Calculated properties

crystal; case; functional; remark; removal energy (at the easiest site found, with any ligands taken from the surface) [eV]
Si0.5Ge0.5(100)-(2×1) with one H on each dimer atom, after exchanging 4.9 H per nm² for Br; removal of one surface atom as GeBr4(g), 1.23 nm² cell; RPBE//r2SCAN+rVV10; "not checked against measurements; an upper bound; one random arrangement of the alloy"; 5.09
bare buckled-dimer Si(100), p(2×2) cell, following chlorine adsorption to 1.7 × 10¹⁴ cm⁻²; removal of one surface atom as SiCl2(g), 1.18 nm² cell; RPBE//r2SCAN+rVV10; "not checked against measurements; an upper bound"; 4.22
initially bare Al(110), after adsorbing 2.2 I per nm²; removal of one surface atom as AlI(g), 0.90 nm² cell; rev-vdW-DF2//r2SCAN+rVV10; "not checked against measurements; an upper bound"; 2.30
Cu(111) + 4.6 S/nm² (adsorbed on the bare surface); removal of one surface atom as Cu(g), 0.66 nm² cell; rev-vdW-DF2//r2SCAN+rVV10; "not checked against measurements; an upper bound"; 4.06